Computed values

crystal & symmetry & case & method & remark & result \\
\hline
SrMn3Ir4O12 & Im-3 & - & PBE+U & - & largest on-site spin moment 4.220 μ_B \\
ordered GeS$_{0.25}$Se$_{0.25}$Te$_{0.5}$ & Pm, No. 6 & - & optB88-vdW & - & incompressibility 34 GPa \\
FeNiSi2O6 & R-3 & -1% biaxial strain in the (0001) plane & PBE & - & ε$_{⊥}$ (normal to the (0001) plane) 0.950 % \\
Ba$_{2}$FeNbO$_{6}$ & P4/mmm, No. 123 & at 7.5 gigapascals & LDA & - & net magnetization 0.37 μB per atom \\
ordered Mg$_{0.5}$Hg$_{0.5}$S & R3m, No. 160 & under uniaxial strain of -0.8% in the [11-20] direction & PBE+D3 & - & elastic strain energy 0.202 meV/atom; σ (uniaxial, tension positive) -0.329 GPa \\
ordered KAgSe$_{0.5}$Te$_{0.5}$ & P4mm, No. 99 & (001)-plane biaxial strain: +2% & HSE06 & - & calculated bandgap 1.29 eV \\
KOs$_{2}$S$_{6}$ & Fd-3m, No. 227 & at 4 gigapascals & r²SCAN & - & DOS near E$_{F}$ (about ±0.4 eV) 0.738 states/eV per atom \\
β-Hg$_{2}$MoO$_{4}$ & P2$_{1}$/c, No. 14 & under uniaxial strain of +0.8% in the [001] direction & r2SCAN+D3(BJ) & doubtful & electron effective mass m* 1.06 m_e \\
Al$_{4}$Cl$_{7}$ & R-3m, No. 166 & at 4 gigapascals & PBEsol & - & volume 21.8 Å³/atom \\
MoSi$_{2}$C$_{3}$ & Imm2, No. 44 & - & rSCAN & - & DOS near E$_{F}$ (about ±0.2 eV) 0.395 states/eV per atom \\
BaV$_{2}$P$_{4}$O$_{14}$ & P-1, No. 2 & - & r²SCAN & - & net magnetization 0.19 μB per atom \\
GaAlO$_{3}$ & R3, No. 146 & - & MACE-MPA-0 (machine-learned potential) & - & ΔH$_{f}$ -2.51 eV/atom \\